DFT results

## Ge (Fd-3m), (110)[1-10] shear loading, all other σij = 0
r²SCAN results
length of the most stretched Ge–Ge bond at 17.5% shear strain: 2.477 Å
length of the most stretched Ge–Ge bond at 21% shear strain: 2.482 Å
length of the most stretched Ge–Ge bond at 24.5% shear strain: 2.489 Å
length of the most stretched Ge–Ge bond at 28% shear strain: 2.496 Å
length of the most stretched Ge–Ge bond at 31.5% shear strain: 2.503 Å
length of the most stretched Ge–Ge bond at 35% shear strain: 2.510 Å